We ran r2SCAN on Nb_Ni (q = 0) (site 1 of 2) in hexagonal NbNi₂ [P6₃/mmc] (36-atom supercell) and found that its density of states within about 0.4 eV of the Fermi level is 1.208 states/eV per atom.
We ran r2SCAN on Au_Pd (site 2 of 2) in orthorhombic Pd₂Al [Pnma] (on 1 of 16 sublattice sites) and found that its density of states within about 0.4 eV of the Fermi level is 0.333 states/eV per atom.
When a neutral In vacancy (next to 4 In and 8 Ti) in Ti4AgIn3 [I4/mmm] (32-atom cell) is calculated with HSE06, the density of states within about 0.4 eV of the Fermi level is 0.760 states/eV per atom.
We ran BEEF-vdW on Sr_Ti (6-fold site) in epsilon-titanium(II) oxide (on 1 of 18 sublattice sites) and found that its density of states within about 0.4 eV of the Fermi level is 0.232 states/eV per atom.
We ran optB88-vdW on a neutral Cu interstitial in Pt5SSe4Te5 [P3m1] (45-atom cell) and found that its density of states within about 0.4 eV of the Fermi level is 0.397 states/eV per atom.
When V_As (q = 0) in orthorhombic Sc₇As₂Te₂ [Imm2] (33-atom supercell) is calculated with HSE06 (remark: doubtful: the average over energy may be far from the value at the Fermi level itself, and can even change the other way), the density of states within about 0.4 eV of the Fermi level is 0.621 states/eV per atom.
We ran PBEsol on Pb_V in tetragonal rutile vanadium(IV) oxide (on 1 of 8 sublattice sites) and found that its density of states within about 0.4 eV of the Fermi level is 0.489 states/eV per atom, its spin polarisation near the Fermi level is 53.99 %, its net spin moment of the cell is 6.242 μB and its largest spin moment on one atom is 0.924 μB.
We ran HSE06 on V_Ag (q = 0) in cubic Zr₆AgIn [Pm3̄] (32-atom supercell) and found that its density of states within about 0.4 eV of the Fermi level is 0.813 states/eV per atom.
We ran rev-vdW-DF2 on monoclinic Ta₂PdS₆ [C2/m] and found that its density of states within about 0.4 eV of the Fermi level is 0.136 states/eV per atom.
When Pd_Al in hexagonal aluminium diboride (AlB₂) [P6/mmm] (on 1 of 24 sublattice sites) is calculated with HISS, the density of states within about 0.4 eV of the Fermi level is 0.110 states/eV per atom.
When Ptᵢ (q = 0) in rhombohedral Ca₄Pt₃ [R3̄m] (28-atom supercell) is calculated with r2SCAN, the density of states within about 0.4 eV of the Fermi level is 0.302 states/eV per atom.
When W_Mo (14-fold site) in tetragonal Mo₅Cr₄ [I4/mmm] (6.67% W substitution) is calculated with r2SCAN, the density of states within about 0.4 eV of the Fermi level is 0.684 states/eV per atom.
When Cr substituting for Mn in Sc2TiMnSi2 [P-4m2] (1 in 4) is calculated with MVS (remark: doubtful), the density of states within about 0.4 eV of the Fermi level is 0.632 states/eV per atom, the spin polarisation near the Fermi level is -14.24 %, the net spin moment of the cell is 6.229 μB and the largest spin moment on one atom is 3.249 μB.
When V_Ge (q = 0) (site 3 of 3) in rhombohedral ordered Sn₀.₁₂₅Ge₀.₈₇₅ [R3] (32-atom supercell) is calculated with PBEsol, the density of states within about 0.4 eV of the Fermi level is 0.271 states/eV per atom.
We ran HSEsol on CaF2-type cobalt disilicide and found that its density of states within about 0.4 eV of the Fermi level is 0.213 states/eV per atom.
When Ag_Ge (q = 0) in rhombohedral Ca₄Ag₃Ge [R3̄m] (32-atom supercell) is calculated with LDA, the density of states within about 0.4 eV of the Fermi level is 0.496 states/eV per atom.
When I substituting for Te (site 1 of 2) in Sc4SbTe3 [C2/m] (1 in 18) is calculated with LDA, the density of states within about 0.4 eV of the Fermi level is 0.736 states/eV per atom.
When NbW6Al [C2/m] is calculated with HISS, the density of states within about 0.4 eV of the Fermi level is 0.403 states/eV per atom.
We ran AM05 on Fe_Si (q = 0) in tetragonal FeAlSi [I4mm] (27-atom supercell) and found that its density of states within about 0.4 eV of the Fermi level is 0.382 states/eV per atom, its spin polarisation near the Fermi level is -15.45 %, its net spin moment of the cell is 9.67 μB and its largest spin moment on one atom is 2.257 μB.
When C substituting for N (next to 6 Ti) in HfTi2N3 [P4/nmm] (1 in 24) is calculated with PBEsol, the density of states within about 0.4 eV of the Fermi level is 0.373 states/eV per atom.
When TiAl2 [I41/amd] is calculated with optB88-vdW, the density of states within about 0.4 eV of the Fermi level is 0.463 states/eV per atom.
When Mo_Mn in tetragonal MnGa₂ [P4/mmm] (12.5% Mo substitution) is calculated with PBEsol, the density of states within about 0.4 eV of the Fermi level is 0.501 states/eV per atom, the spin polarisation near the Fermi level is 2.44 %, the net spin moment of the cell is 8.002 μB and the largest spin moment on one atom is 1.927 μB.
We ran PBEsol on V_Zr (q = 0) in tetragonal Mg₂Hf₂Zr [I4/mmm] (25-atom supercell) and found that its density of states within about 0.4 eV of the Fermi level is 0.837 states/eV per atom.
When monoclinic MgTa₃Fe₈ [Cm] is calculated with PBEsol (remark: doubtful: it relaxed to a cell whose proportions differ from the given one's by over 8%), the density of states within about 0.4 eV of the Fermi level is 1.009 states/eV per atom, the spin polarisation near the Fermi level is -10.46 % and the largest spin moment on one atom is 1.653 μB.
When V_Al (q = 0) in tetragonal Hf₂Ni₉Al [P4/mmm] (48-atom supercell) is calculated with r²SCAN+rVV10, the density of states within about 0.4 eV of the Fermi level is 0.563 states/eV per atom, the spin polarisation near the Fermi level is -37.71 %, the net spin moment of the cell is 4.47 μB and the largest spin moment on one atom is 0.481 μB.
We ran HSE06 on hexagonal Zr₂In [P6₃/mmc] and found that its density of states within about 0.4 eV of the Fermi level is 0.800 states/eV per atom.
We ran r²SCAN+SOC on Sn_Hf in hexagonal HfZrNbN₃ [P6̄m2] (on 1 of 8 sublattice sites) and found that its density of states within about 0.4 eV of the Fermi level is 0.267 states/eV per atom.
We ran PBEsol on Br_F (2-fold site) in tetragonal Rb₂TiF₅ [P4/mmm] (on 1 of 20 sublattice sites) and found that its density of states within about 0.4 eV of the Fermi level is 0.338 states/eV per atom, its spin polarisation near the Fermi level is 98.96 %, its net spin moment of the cell is 4 μB and its largest spin moment on one atom is 0.792 μB.
We ran r2SCAN on Sn_Zr (15-fold site) in orthorhombic Zr₃IrN [Cmcm] (on 1 of 18 sublattice sites) and found that its density of states within about 0.4 eV of the Fermi level is 0.552 states/eV per atom.
When Sc_Co (q = 0) in tetragonal Sc₄RuCo [I422] (24-atom supercell) is calculated with HSE06, the density of states within about 0.4 eV of the Fermi level is 0.757 states/eV per atom.
When Fe substituting for Pt (site 2 of 2) in Pt3AuZn4 [P4/mmm] (1 in 12) is calculated with r2SCAN, the density of states within about 0.4 eV of the Fermi level is 0.271 states/eV per atom, the spin polarisation near the Fermi level is -12.72 %, the net spin moment of the cell is 2.343 μB and the largest spin moment on one atom is 2.727 μB.
We ran rev-vdW-DF2 on Nb substituting for Ta in Ta2WN3 [P31m] (1 in 12) (remark: doubtful: the cell's symmetry or starting geometry may have kept it from a lower structure) and found that its density of states within about 0.4 eV of the Fermi level is 0.515 states/eV per atom.